Calculated properties

Al1 N2 Y1 (C2/m, #12) by PBEsol -> density 5.144 g/cm^3, ⟨dNN⟩ 2.154 angstrom, cell length a 10.54 angstrom, cell length b 3.176 angstrom, c-axis lattice parameter 5.626 angstrom, conventional-cell β 99.35 deg